Zn12Sn (space group #139)
functional: r²SCAN
stiffness coefficient c11: 141 GPa
stiffness coefficient c12: 47.0 GPa
stiffness coefficient c13: 60.6 GPa
stiffness coefficient c33: 105 GPa
stiffness coefficient c44: 29.2 GPa
stiffness coefficient c66: 32.1 GPa

Au12Zn6In (space group #148)
functional: r²SCAN
size of the In NMR quadrupolar coupling C_Q: 29.6 MHz
highest In NQR frequency: 4.93 MHz

AlTi2V2S8 (space group Imm2)
functional: r²SCAN
G: 40.7 GPa
Young's modulus E: 102 GPa
transverse contraction ratio: 0.26
density: 3.27 g/cm^3
B: 71.0 GPa
A_U: 0.17

Sr11(CN2)2N6 (space group P42/mnm)
functional: HSE06
theoretical minimum direct band gap: 1.35 eV
theoretical electronic band gap E_g with SOC included: 1.35 eV

Ag3TiSe4 (space group #215)
functional: r2SCAN+rVV10
stiffness coefficient c11: 43.7 GPa
stiffness coefficient c12: 14.2 GPa
stiffness coefficient c44: 2.4 GPa

TlSn2VBr8 (space group P-1)
functional: r2SCAN+U+rVV10
net magnetic moment μ: 0.17 μB/atom

calcium ferrite-type SrSc2O4
functional: r²SCAN
bulk modulus B: 155 GPa

CoAlGe (space group Pnma)
functional: r²SCAN
cell volume per atom: 14.2 Å³/atom

Sr2CaRhO6 (space group P21/c)
functional: r²SCAN
Rh 4d orbital occupancy per atom: 6.4
occupied Rh 4d band centre relative to the VBM: -4.73 eV
O 2p orbital occupancy per atom: 5.1
occupied O 2p band centre relative to the VBM: -1.79 eV

LaSc2Ni9 (space group #166)
functional: r²SCAN
site-resolved magnetic moment (La): -0.04 μB
site-resolved magnetic moment (Sc): -0.08 μB

Cs3CoBr5 (space group #140)
functional: HSE06
highest Co on-site moment magnitude within atom-centered spheres: 2.60 μB

CaYB12 (space group P4/mmm)
functional: r²SCAN
ε_2^inter(3 eV): 5.5
ε_2^inter(5 eV): 9.0

AgF (space group #193)
functional: r²SCAN
first-neighbor distance r(Ag–F): 2.27 angstrom

BaBi2F11 (space group #72)
functional: HSE06
theoretical energy gap: 0.00 eV

Zn3Sn (space group #2)
functional: r²SCAN
unscreened plasma energy of the conduction electrons: 5.46 eV
lowest of the three principal unscreened plasma energies: 3.80 eV
lowest plasmon energy ħω_pl: 12.54 eV
quasi-static Q_LSPR (−ε_1/ε_2) at 633 nm: 0.28
solar absorptivity of the opaque material: 30 %
VLT (10 nm film): 12 %

TmPdSn (space group #62)
functional: r²SCAN
CIELAB lightness L*: 74
color coordinate a*: 2
b* value: 10
CIELAB chroma: 10

FrNpF6 (space group #2)
functional: r2SCAN+U
cell volume per atom: 20.1 Å³/atom

SrBi2Mo4O16 (space group C2/c)
functional: r²SCAN
E_above_hull: 5 meV per atom
E_coh per atom: 5.36 eV/atom
density: 5.92 g/cm^3
ΔH_f (incl. SOC): -2.080 eV/atom

SrPdCuZn (space group #160)
functional: r²SCAN
G: 25.2 GPa
Young's modulus E: 66.0 GPa
transverse contraction ratio: 0.31
density: 6.26 g/cm^3
B: 55.4 GPa
A_U: 1.2

AuSnGeAs (space group #160)
functional: r2SCAN+rVV10
As 4p contribution to N(E_F) in states per eV per As atom: 0.11

LiTl2AgTe4 (space group I-4)
functional: r2SCAN+rVV10
E_above_hull: 71 meV per atom
E_coh per atom: 2.75 eV/atom
density: 6.30 g/cm^3
ΔH_f (incl. SOC): -0.312 eV/atom

LaAgIn6 (space group P4/mmm)
functional: r²SCAN
mean atoms-in-molecules (AIM) basin volume for La: 28.1 Å³
mean atoms-in-molecules (AIM) basin volume for Ag: 22.2 Å³
mean atoms-in-molecules (AIM) basin volume for In: 26.8 Å³

Sc4Ge2C (space group #139)
functional: r²SCAN
stiffness coefficient c11: 228 GPa
stiffness coefficient c12: 24.2 GPa
stiffness coefficient c13: 40.2 GPa
stiffness coefficient c33: 211 GPa
stiffness coefficient c44: 51.4 GPa
stiffness coefficient c66: 64.4 GPa

Pd2Zn3Al2 (space group C2/m)
functional: r²SCAN
reflectivity at 450 nm: 56 %
reflectivity at 550 nm: 60 %
reflectivity at 633 nm: 61 %
reflectivity at 650 nm: 62 %

Mn2Pd3In (space group Cmmm)
functional: r2SCAN+SOC
MAE per unit volume: 0.31 MJ/m³
MCA energy: 0.090 meV per magnetic atom

CsCrF3 (space group #140)
functional: r2SCAN+U shifted to the HSE06 gap
long-wavelength index of refraction: 1.58
ion-clamped dielectric constant: 2.49
refractive index at 589 nm: 1.59
long-wavelength Δn: 0.035
double refraction for 589 nm light: 0.044
Abbe's number: 48

MgZn4Sn (space group F-43m)
functional: r²SCAN
Zn 3d contribution to N(E_F) in states per eV per Zn atom: 0.009
Sn 5s contribution to N(E_F) in states per eV per Sn atom: 0.054
Sn 5p contribution to N(E_F) in states per eV per Sn atom: 0.37

SrCeInCl6 (space group #163)
functional: r2SCAN+U
net magnetic moment μ: 0.11 μB/atom

PtN2S2 (space group #12)
functional: r2SCAN+rVV10
m_dh*: 14 m_e
effective density of states in the valence band at 300 K: 1.3e+21 per cm³
ΔE(VB1–VB2): 0.04 eV

MgCdTeSe (space group #9)
functional: r2SCAN+rVV10
hydrostatic pressure coefficient of the energy gap: 75.1 meV/GPa
theoretical ∂E_g/∂(ln V): -3.44 eV
theoretical dE_g^dir/d ln V: -3.44 eV
B: 45.8 GPa

Y2RuGa3 (space group P63/mmc)
functional: r²SCAN
main component V_zz of the EFG tensor at Y: 6.38 ×10²¹ V/m²
electric field gradient asymmetry η at the yttrium nucleus: 0.00
main component V_zz of the EFG tensor at Ru: 2.82 ×10²¹ V/m²
electric field gradient asymmetry η at the ruthenium nucleus: 0.00
size of the Ru NMR quadrupolar coupling C_Q: 31.3 MHz
highest Ru NQR frequency: 9.40 MHz

SrCa3Mn3TiO12 (space group #38)
functional: r2SCAN+U
E_above_hull: 55 meV per atom
density: 4.72 g/cm^3